How well do first-principles methods describe Tl2Cu(SeO4)2·6H2O Tutton's salt?

Density
- calculated, r2SCAN+U: 4.05 g/cm³
- calculated, r2SCAN: 4.04 g/cm³
- lab: 3.94 g/cm³ (monoclinic, single crystal)